Calculated properties

EuSi3 (I-4m2, #119) by DFT (r2SCAN) -> net spin moment 0.0 μB per atom